First-principles data

ωB97M-V//ωB97X-D3(BJ) run on gaseous Sr(OH), name: hydroxostrontium finished: energy of the optimised cation relative to the vertically ionised molecule = -0.08 eV, energy change of the anion on relaxation from the neutral geometry = -0.01 eV
r2SCAN+rVV10 run on amorphous SiO2 surface with an OH density of 4.1 nm⁻², tetrakis(tert-butoxo)hafnium adsorbed on a full inhibitor layer of bis(dimethylamino)dimethylsilane (bound by SiMe2(NMe2)2 + H* → SiC4H12N* + C2H7N; 2.1 per nm²), less one molecule per cell,, surface cell area 1.45 nm² (remark: not checked against measurements; crowded by its periodic images; one patch of a glass that a learned potential made; the reference layer relaxed to a lower form; the slab has a lower form) finished: molecular E_ads, negative for exothermic adsorption = -1.07 eV
r2SCAN+rVV10 run on β-Si3N4(0001) with 6.0 Cl and 6.0 NH per nm², etch step (*N)2(*NH)SiCl + HF(g) + HF(g) → (*N)2(*NH)SiF + HCl(g) + HF(g) (HF replacing Cl, with a second HF as the proton's relay), 1.50 nm² cell (remark: not checked against measurements) finished: pre-reaction coadsorption energy of the two molecules (negative values indicate binding) = -0.61 eV, energy of the separated products relative to the separated reactants = -0.63 eV, energy of reaction from infinitely separated reactants to surface-bound products prior to desorption = -1.13 eV, energy required to desorb both gaseous products = 0.50 eV
HSE06 (partly with r2SCAN force constants) + T-matrix and Boltzmann transport run on beta-gallium(III) oxide [C2/m, no. 12], Na incorporated on the Ga sublattice (NaGa), q = -2 defects on Ga(oct) sites at 1E20/cm³, excl. free-carrier scattering (remark: the same calculation in r2SCAN missed its lab check on dopants that give free carriers; the defect's scattering is probably a little low; the longest shear waves are probably too slow) finished: ⟨τ_ph-def⁻¹⟩ at 1 THz = 0.27 ns⁻¹
r2SCAN+rVV10 run on pristine Mo(110), reaction C5H9O* → C4H9* + CO* at a full inhibitor layer of pivalic acid (bound by tBuCOOH → C5H9O* + O* + ½ H2; 2.6 per nm²), surface cell area 1.54 nm² (remark: this method missed its lab check on layers' densities and losses) finished: reaction barrier = 1.79 eV
r²SCAN run on chlorine incorporated in place of oxygen in an amorphous oxide of In, Ga and Zn in the atomic ratio 4:2:3, O position with first-shell Ga at 1.89, 1.92 Å and In at 2.29, 2.30 Å in the undefected host, E_F at the CB minimum, (1/2)Cl2 and (1/2)O2 as energy references (remark: a learned potential made the glass; not checked against measurements; one site in one model; in a larger cell the conduction band may take its electrons; includes a lasting rearrangement of the glass) finished: formation energy of the defect in the -1 charge state = 4.78 eV
optB88-vdW//rev-vdW-DF2 run on reaction W((CH3)3CN)2(N(CH3)2)2* → W((CH3)3CN)2(N(CH3)2)* + N(CH3)2* on Si-terminated tetragonal WSi2(112) (remark: this method puts whole depositions too far uphill) finished: surface reaction energy ΔE, each adsorbate in its own cell = -1.39 eV
r2SCAN+rVV10 run on C-doped antipolar orthorhombic Pbca ZrO2 with 3.12% of the cation sites occupied by C, zero stress, one Zr31CO64 special quasirandom structure (SQS) (remark: not checked against measurements) finished: energy relative to the polar orthorhombic Pca2_1 phase = -9.7 meV per formula unit
HSE06 on r2SCAN geometries run on amorphous InGaZnO_x (In/Ga/Zn molar ratio 1/3/2), Ga atom (neighbours O at 1.87, 1.89 and 1.89 Å; nearest metal Ga at 2.72 Å; 1.98 Å from the defect) with the most spin in its sphere at an O vacancy holding one H (charge 0; as H on metal; the missing O was bonded to 3 Ga; nearest metals Ga at 1.7 Å, Ga at 2.0 Å, Ga at 2.1 Å, Ga at 3.4 Å and Ga at 3.6 Å) (remark: not checked against measurements; a learned potential made the glass; this method's Ga and In couplings were 30 to 70% too small in two measured radicals; the isotropic part lacks core polarization; this form is never the stable one in HSE06) finished: a_iso for ⁶⁹Ga = 1767 MHz, ⁶⁹Ga hyperfine tensor principal component with the smallest absolute value = 1699 MHz, ⁶⁹Ga HFC tensor principal value of intermediate magnitude = 1704 MHz, principal value of A(⁶⁹Ga) with the largest magnitude = 1897 MHz
a collision-limit estimate on r2SCAN-D4//PBE0-D3(BJ) run on gas-phase reaction Ru(PhEt)(cod) → Ru(cod) + PhEt, PhEt: ethylbenzene, cod: 1,5-cyclooctadiene (remark: not checked against measurements) finished: log10 of the upper limit to the high-pressure-limit rate constant (s⁻¹) at 200 °C = -7.0, log10 of the upper limit to the high-pressure-limit rate constant (s⁻¹) at 300 °C = -2.2, log10 of the upper limit to the high-pressure-limit rate constant (s⁻¹) at 400 °C = 1.1
r2SCAN + dilute-defect thermodynamics run on osmium monosilicide [Pm-3m, no. 221], off-stoichiometric, +0.2 at.% Os (remark: this method missed its lab check on diffusion in compounds; a lower path may exist; uses lower magnetic states in which it wasn't relaxed) finished: Q_eff for diffusion via divacancies at 300 °C, E_f + E_m = 4.71 eV, apparent activation energy for interstitial-mediated diffusion at 300 °C, Os interstitial, formation plus migration = 8.86 eV
r2SCAN-D4//rev-vdW-DF2 run on sublimation Mn2(C8H19N2)2(NEt2)2(s) → Mn2(C8H19N2)2(NEt2)2(g) (C8H19N2 has SMILES CC[N-]C(C)(C)CN(C)C), molecular crystal, space group P-1, Z = 2 in the primitive cell (remark: the same calculation in rev-vdW-DF2 missed its lab check on differences between like compounds; the crystal's bond lengths may be wrong, to judge by measurements) finished: ΔE_sub (static, no vibrations) = 140.8 kJ mol⁻¹, approximate solid-to-gas enthalpy change at 298 K (static energy change − 2RT) = 135.9 kJ mol⁻¹, DFT-D4 dispersion term in the electronic sublimation energy = 101.1 kJ mol⁻¹
r2SCAN+rVV10 run on pristine (100) surface of TiN, thiophene adsorbed, surface cell area 1.16 nm² finished: Δμ_z of the cell on adsorption, with z along the outward normal and positive meaning positive end outward = -0.33 e Å, work-function shift on adsorption = 0.49 eV, zero-point correction to the adsorption energy, ΔE_ZPE = -0.02 eV, harmonic-limit adsorption entropy at 250 °C, 1 bar = -191 J/(mol K)
r²SCAN run on Ag impurity at the fcc-Cu Σ13(320)[001] STGB, one solute per 0.69 nm² of boundary area (remark: not checked against measurements) finished: energy change on moving the solute from a substitutional site in bulk Cu to the free-surface site where cleavage leaves it = -0.79 eV
LDA run on polar orthorhombic HfO2 with Ce substituting for 12.5% of the cations, σ = 0, one Hf28Ce4O64 SQS supercell, coherent polarization reversal with polar/spacer layer exchange (remark: the same calculation in r2SCAN+rVV10 missed its lab check; another path to the same state is lower; real films switch at far lower fields) finished: intrinsic switching field from the maximum slope of the energy path, forward = 19.2 MV/cm, backward intrinsic coercive field (maximum-slope estimate from the switching path) = 17.6 MV/cm
r²SCAN run on amorphous In-Ga-O with In:Ga = 1:2, O atom (bonded to 2 In and 2 Ga at 1.92 to 2.29 Å), pristine structure from quench run 1 (remark: such values missed their lab check; a learned potential made the glass) finished: NQCC C_Q for ¹⁷O = 2.77 MHz, quadrupole asymmetry parameter η = 0.36
r2SCAN ΔSCF on r2SCAN+rVV10 geometries run on clean NiSi(010) (Pnma setting, b the shortest axis), C atom (in CO; bonded to O, and to Ni of the surface) of reacted Ni(CO)4 (split into C3NiO3 (on Ni and Si) and CO (on Ni)), coverage = 0.89/nm2 (remark: not checked against measurements; the thin slab distorts; the surface is metastable, as it has a lower form; other products may be lower) finished: C 1s BE shift (adsorbate-free surface WF added, ref. C bound to O and Ni in Ni(CO)4 gas) = -3.08 eV, initial-state part of the C 1s shift (relative to C bonded to O and Ni in gaseous Ni(CO)4, after adding the adsorbate-free surface's work function) = -0.08 eV, final-state (screening) part of the C 1s shift (relative to C bonded to O and Ni in gaseous Ni(CO)4, after adding the adsorbate-free surface's work function) = -3.00 eV
RPBE//r2SCAN+rVV10 run on H-terminated Si(001)-2×1 (except at the reaction site), reaction SiF4(g) → SiF3* + F* (dissociative adsorption) at the two atoms of one dimer (bare Si and bare Si), cell area 2.36 nm² (remark: r2SCAN+rVV10 missed its lab check on barriers) finished: energy barrier relative to the adsorbed reactants = 0.35 eV, saddle-point energy relative to the reactant asymptote = 0.52 eV, backward energy barrier = 1.99 eV, overall reaction barrier, taken as the largest uphill energy difference from any earlier to any later state = 0.52 eV
RPBE on rescaled r2SCAN geometries run on Al3Sc [Pm-3m], free-standing 0.72 nm thick (110) film, 5 atomic layers, both faces Al-terminated, with 4.2 H atoms/nm² adsorbed in an ordered layer on the top face, 300 K, current along [001] (remark: not checked against measurements) finished: ballistic electrical conductance per unit width with a rigid -0.2 eV shift of the Fermi level = 5.72 G₀/nm, ballistic electrical conductance per unit width with a rigid -0.1 eV shift of the Fermi level = 6.20 G₀/nm, ballistic electrical conductance per unit width with a rigid +0.1 eV shift of the Fermi level = 6.70 G₀/nm, ballistic electrical conductance per unit width with a rigid +0.2 eV shift of the Fermi level = 6.51 G₀/nm
r2SCAN+rVV10 run on fluorinated α-Al2O3 (0001) surface with an F coverage of 15.3 nm⁻², ligand transfer F* + AlCl(CH3)2 → Cl* + AlF(CH3)2, which hands Cl to a top Al atom (originally bonded to 3 O and 3 F; already with 2 Cl in place of as many F), 1.37 nm² supercell (remark: not checked against measurements; a surface atom is also pulled from its site; the product has a lower form) finished: net reaction energy including product desorption, relative to the separated reactants = 1.83 eV, ΔE_des of the gaseous product = 1.65 eV
rev-vdW-DF2//r2SCAN+rVV10 run on pristine W(110), reaction AlMe2(OiPr) → AlC4H10O* + CH3* (AlMe2(OiPr) = isopropoxodimethylaluminium) at a full inhibitor layer of aniline (bound by aniline → C6H6N* + ½ H2; 2.0 per nm²), surface cell area 1.48 nm² (remark: not checked against measurements) finished: reaction energy from the separated reactants to the adsorbed products = -1.54 eV
ωB97M-V//ωB97X-D3(BJ) run on gaseous Bi(SH)2, name: bis(sulfanyl)bismuth finished: weight of Bi-centered 6p orbitals in the relaxed anion's excess-electron orbital = 94 %, root-mean-square radius of the excess electron's orbital at the optimized anion geometry = 2.0 Å
B3LYP-D4/C-PCM with 12 explicit outer waters run on [MoOCl(OH)3(H2O)]⁻ dissolved in water, geometry: octahedral, multiplicity: 2 finished: Mo–Cl bond length (avg.) = 2.490 Å, mean Mo–O(oxido) bond length = 1.687 Å, average molybdenum–hydroxide bond distance = 1.985 Å, mean Mo–O(aqua) distance = 2.478 Å, hydrogen-bond number N_HB (donor: solute, acceptor: outer waters) = 4, count of accepted hydrogen bonds from outer-sphere water = 7
HSE06 on r2SCAN geometries run on 3C-SiC crystal (F-43m) with 1.8×10²¹ arsenic atoms per cubic centimeter incorporated on 3.7% of its carbon sites, neutral dopants in a periodic supercell, undoped r2SCAN lattice parameters, without SOC (remark: not checked against measurements) finished: ratio of doped to pristine band group velocity at the Fermi level, with supercell folding corrected for = 1.02, fraction of spectral weight remaining in the unfolded band at the Fermi surface (FS) = 91 %, As-derived fraction of the band at the Fermi level E_F = 3.2 %, contribution of the replaced host atom to the band at the Fermi surface before doping = 1.2 %